Simulation summary

amorphous SiO₂ surface bearing 4.1 OH groups per nm², reaction O-[C6H15Si]* + HfCl4 → O-HfCl3* + [C6H15Si]Cl at a full inhibitor layer of butyl(dimethylamino)dimethylsilane (bound by SiMe2(nBu)(NMe2) + H* → SiC6H15* + C2H7N; 2.1 per nm²), less one molecule per cell,, A = 1.45 nm², P = 10 Pa
functional: transition-state theory on HSE06-D3(BJ)//r²SCAN+rVV10
remark: not checked against measurements; one patch of a glass that a learned potential made; the slab has a lower form; with estimated vibrations
log10(k/s⁻¹) from the adsorbed state at 250 °C: -2.0